Si(100)-(2×1), with one Cl on each dimer atom, etch step (*O)2(*SiCl)SiCl + Cl2(g) → (*O)2SiCl2 + *SiCl2 (Cl2 breaking the Si-Si dimer bond; O inserted in two of its back bonds), 1.18 nm² cell by r2SCAN+rVV10 (remark: this method missed its lab check on barriers; a lower path may exist) -> intrinsic activation barrier (referenced to the adsorbed reactants) 0.75 eV, ΔE‡ measured from the separated reactants 0.59 eV, backward barrier 3.49 eV, Ea,overall (largest value of later-state energy minus earlier-state energy) 0.75 eV
silanol-terminated SiO2(101) in the α-cristobalite structure, αOH = 4.9 OH/nm² (single silanols only), reaction O-Y(MeCp)2* + O3 → O-Y(MeCp)(MeCpO3)* (oxidant's insertion; following O-H* + Y(MeCp)3 → O-Y(MeCp)2* + MeCpH; the grafted Y is bonded to one O and one OH of the surface), 1.63 nm² cell by rev-vdW-DF2//r2SCAN+rVV10 (remark: not checked against measurements; an electron probably moves on adsorption; its electronic state is in doubt; one determinant describes ozone poorly; the surface has already gained unpaired spins) -> transition-state energy relative to the adsorbed state 0.20 eV
H-covered Ge(110) with one adatom bound to each topmost Ge, etch step (*Ge)(*GeH)2GeH + Br(g) → (*Ge)(*GeH)2Ge• + HBr(g) (Br• taking H), 1.36 nm² cell by rev-vdW-DF2//r2SCAN+rVV10 (remark: r2SCAN+rVV10 missed its lab check on barriers; a barrierless path may exist; a higher saddle may lie on the way; a lower path may exist; other bonds change too; semilocal DFT tends to lower or remove radicals' barriers; the etchant has already bound at the start; the saddle may be that of another motion) -> barrier height above the first point on the reaction path 0.40 eV, max(E_later − E_earlier) over all pairs of states on the reaction pathway, desorption included 0.43 eV
β-Si3N4(0001) (NH2: 6.0 nm⁻², NH: 6.0 nm⁻²), etch step (*N)2(*NH)HfF + HF(g) → (*N)2HfF2···*NH2 (HF adding across the Hf-N back bond (to *NH); Hf in place of the reacting Si atom; the site also has a dative bond to *NH), 1.50 nm² cell by HSE06-D3(BJ)//r2SCAN+rVV10 (remark: r2SCAN+rVV10 missed its lab check on barriers) -> intrinsic activation barrier (referenced to the adsorbed reactants) 0.68 eV, ΔE‡ measured from the separated reactants -0.02 eV, backward barrier 1.51 eV, Ea,overall (largest value of later-state energy minus earlier-state energy) 0.68 eV